| crystal | space group | case | functional | remark | net magnetic moment [μB/atom] | experiment |
|---|---|---|---|---|---|---|
| szomolnokite (H2FeSO5) | C2/c | +2.25% shear strain between [100] and [010] | GGA-PBEsol | not the ground state | 0.44 | - |
| alpha-iron | - | - | LDA | - | 2.17 | saturation moment per atom = 2.22 μB (from saturation magnetisation) |
| tetragonal Mn2FeCo | P4/mmm, no. 123 | under uniaxial strain of -1% in the [001] direction | revPBE | - | 1.78 | - |
| hexagonal Zn4InCrO7 | P63/mmc, no. 194 | - | r²SCAN | - | 0.23 | - |
| CoRu2 | Fm-3m | on the lattice of CoCu2 | optB86b-vdW | - | 0.44 | - |
| NiIn2S4 | Fd-3m | - | GGA-PBE | not the ground state | 0.24 | - |
| cubic Be2Ti3FeC | Fd-3m, no. 227 | - | GGA-PBE | - | 0.04 | - |
| tetragonal K2MnCoF6 | P4/mmm, no. 123 | - | LDA | not the ground state | 0.77 | - |
| Ni3Fe | R-3m | -1% uniaxial strain along [11-20] | GGA-PBEsol | - | 1.06 | unstrained Ni3Fe (Cu3Au type, Pm-3m): saturation moment per atom = 1.2 μB (ordered, approximate) |
| orthorhombic LiMnVO4 | Cmcm, no. 63 | - | PBE+U | - | 0.00 | - |
| CoCu | C2/m | - | GGA-PBE | - | 0.81 | - |
| hexagonal MnCoGe | P63/mmc, no. 194 | +1% (0001) biaxial strain | GGA-PBEsol | - | 0.97 | unstrained MnCoGe (Ni2In type, P63/mmc): saturation moment per atom = 0.92 μB (approximate) |
| cubic ZnFeCo4S8 | F-43m, no. 216 | - | GGA-PBE | - | 0.28 | - |
| RbBaVO3 | Cmce | - | r²SCAN | - | 0.00 | - |
| trigonal LuScMn2O6 | P-3m1, no. 164 | - | r²SCAN | - | 0.80 | - |
| tetragonal ErTaO4 (erbium tantalate) | I-4m2, no. 119 | - | r²SCAN | - | 0.50 | - |
| rhombohedral V3Cu3O8 | R-3m, no. 166 | - | r²SCAN | - | 0.14 | - |
| K2MnF4 | I4/mmm | +0.75% uniaxial strain along [110] | PBEsol+U | - | 0.00 | - |
| orthorhombic NbMoV2O8 | Pmmm, no. 47 | +1.6% (001) biaxial strain | vdW-DF-cx | - | 0.33 | - |
| orthorhombic CdCrBO4 | Ccc2, no. 37 | - | PBE+U | - | 0.43 | - |
| CsCl-type CuZr | - | +1.6% strain along the [110] axis, no transverse cell relaxation | r²SCAN | doubtful | 0.00 | - |
| orthorhombic PbNi2O3 | Cmmm, no. 65 | - | TPSS | - | 0.20 | - |
| rhombohedral CoAgCu4 | R-3m, no. 166 | - | WC | - | 0.27 | - |
| orthorhombic LaNiAuTl4 | Pnma, no. 62 | - | GGA-PBE | - | 0.00 | - |
| orthorhombic CsFeS2 | Immm, no. 71 | - | r²SCAN+rVV10 | - | 0.00 | - |
| Mn3Ru3Ge2 | Amm2 | - | r²SCAN+rVV10 | - | 1.45 | - |
| rhombohedral Ca3CrGaO6 | R-3c, no. 167 | - | PBE+U | - | 0.00 | - |
| orthorhombic LaCoO3 (lanthanum cobaltite) | Imma, no. 74 | (010)-plane biaxial strain: -4.5%, cell clamped out of plane | r²SCAN | - | 0.00 | LaCoO3 (perovskite, pseudocubic): saturation moment per atom = 0.7 μB (10 K, per Co, at 25 kOe in plane; epitaxial film, tensile-strained on SrTiO3/Si(100), SQUID magnetometry) |
| hexagonal ZrCo3B3C | P63/m, no. 176 | - | GGA-PBE | - | 0.00 | - |
| LiBiCr4O8 | I-4m2 | - | GGA-PBEsol | - | 0.00 | - |
| monoclinic RbGdW2O8 | C2/c, no. 15 | - | PBE+U | - | 0.58 | - |
| monoclinic Co2Pd3As | C2/m, no. 12 | - | GGA-PBE | - | 0.53 | - |